First-principles data

formula & space group & case & functional & average surface stress (fxx + fyy)/2 (positive in tension) [N/m] \\
\hline
monoclinic In2V2O7 & Cm, no. 8 & (010) facet, outermost layer In, subsurface 2 O & r²SCAN+U & -1.1 \\